Simulation summary

Crystal, Space group, Case, Theory, Remark, Result
CuAu-I ordered GaInAs2, "P-4m2, no. 115", "+1% biaxial strain in the (001) plane, other dimensions held", PBEsol, without LO-TO splitting, maximum zone-center phonon frequency (no LO-TO splitting) 229 cm^-1
TiRu, "Pm-3m, no. 221", on the lattice of ZrRu, PBEsol, without LO-TO splitting, maximum zone-center phonon frequency (no LO-TO splitting) 131 cm^-1
CdHgPBr, "Pmm2, no. 25", at 6 GPa, PBEsol, -, effective mass of electrons 0.17 m₀
η-Hf3N2, -, -2% uniaxial strain along [0001], RPBE, -, N(E) within ~0.2 eV of EF 0.281 states/eV per atom; energy difference ΔE with respect to the unstrained lattice 5.581 meV per atom; applied uniaxial stress (σ > 0 for tension) -6.476 GPa
PdFe, "P-6m2, no. 187", on the lattice of CoFe, PBEsol, -, N(E) within ~0.2 eV of EF 1.456 states/eV per atom; avg. Fermi velocity vF 2.945 10⁵ m/s; spin polarization near EF 38.05 %; ħω_p (directional average) 6.889 eV; ωp (basal plane) 6.858 eV; free-carrier plasma energy in the c direction 6.952 eV
Sn5Ge5Si2, "Cm, no. 8", +5.4% shear strain between [100] and [010], PBE+D3(BJ), -, calculated Eg 0.0 eV
Al3PAs2, P3m1, -, LDA, -, lowest zone-centre optic mode frequency (negative when imaginary) 68.28 cm^-1
Mn2SnMoO7, "Cm, no. 8", -, LDA, doubtful: the gap is so narrow that the bands may be inverted, effective mass of electrons 1.55 m₀